Calculated properties

formula  symmetry  case  method  remark  result
Bi4Cd4Sc3Zr  I-42m  -  MACE-MPA-0 (machine-learned potential)  -  shear modulus (Hill average) 19.84 GPa; Young's modulus (Hill average) 51.66 GPa; highest zone-centre vibration of the computed cell 179.1 cm⁻¹; energy of mixing from CdScBi and CdZrBi in the P4/nmm structure 3.794 meV/atom; Poisson's ratio (Hill average) 0.302; longitudinal speed of sound in a polycrystal 2.952 km/s
Sc3P2Bi  P63/mmc  -  hybrid DFT (HSE06)  -  density of states within about 0.4 eV of the Fermi level 0.287 states/eV per atom
La2N4W  Fddd  (001) slab, 9.8 Å film  hybrid DFT (HSE06)  -  calculated smallest direct gap 2.201 eV
NaO8Rb3W2  P-3m1  Cl_O (2-fold site), 1 in 24  HSE12  doubtful: differences from other cells or methods may come from unequal k-meshes, smearings or other settings  largest spin moment on one atom 0.294 μB